{"formula": "one additional O atom incorporated in an amorphous Hf41Si11N48 matrix", "case": "in one cell, at the most stable site, with nearby atoms Hf 2.13, Hf 2.18, Hf 2.21, Hf 2.34, Hf 2.35 Å away, without zero-point energy", "xc": "RPBE on rescaled r2SCAN geometries", "remark": "not checked against measurements; a learned potential made the glass", "solution energy per atom at the most stable site relative to triplet O2 gas [eV]": -3.77}
{"formula": "one additional He atom incorporated in an amorphous Ti42Si8N50 matrix", "case": "in one cell, at the most stable site, with nearby atoms Ti 2.34, N 2.52, N 2.80 Å away, without zero-point energy", "xc": "PBEsol on rescaled r2SCAN geometries", "remark": "not checked against measurements; a cell of the glass isn't fully settled; a most stable site has a host atom moved to another place, and a lower one may have been missed; a learned potential made the glass", "minimum solution energy per He atom, referenced to gaseous He [eV]": 0.26}
{"formula": "one additional O atom incorporated in an amorphous Ti60Ni40 matrix", "case": "in one cell, at the most stable site, with nearby atoms Ti 1.99, Ti 2.07, Ti 2.07, Ti 2.11, Ti 2.14, Ti 2.19 Å away, without zero-point energy", "xc": "PBEsol on rescaled r2SCAN geometries", "remark": "not checked against measurements; a learned potential made the glass", "solution energy per atom at the most stable site relative to triplet O2 gas [eV]": -5.79}
{"formula": "one additional Br atom incorporated in an amorphous TiSi matrix", "case": "in one cell, at the most stable site, with nearby atoms Ti 2.56, Ti 2.58, Ti 2.61, Ti 2.62, Ti 2.77, Ti 2.83 Å away, without zero-point energy", "xc": "RPBE on rescaled r2SCAN geometries", "remark": "not checked against measurements; a site's energy may be too low, if the glass itself settled; a most stable site has a host atom moved to another place, and a lower one may have been missed; a learned potential made the glass", "energy change per atom on dissolving from Br2 gas into the most stable site [eV]": 0.81}
{"formula": "one additional He atom incorporated in an amorphous WN matrix", "case": "in one cell, at the most stable site, with nearby atoms N 2.33, N 2.38, N 2.39, N 2.41, N 2.42, N 2.42, N 2.48, W 2.69, W 2.87, W 2.89, W 2.94, W 2.96, W 3.21, W 3.22 Å away, without zero-point energy", "xc": "PBEsol on rescaled r2SCAN geometries", "remark": "not checked against measurements; a learned potential made the glass", "minimum solution energy per He atom, referenced to gaseous He [eV]": 0.85}
{"formula": "one additional F atom incorporated in an amorphous TaC matrix", "case": "in one cell, at the most stable site, with nearby atoms Ta 2.08, Ta 2.34, Ta 2.40 Å away, without zero-point energy", "xc": "PBEsol on rescaled r2SCAN geometries", "remark": "not checked against measurements; a site's energy may be too low, if the glass itself settled; a most stable site has a host atom moved to another place, and a lower one may have been missed; a learned potential made the glass", "energy change per atom on dissolving from F2 gas into the most stable site [eV]": -3.77}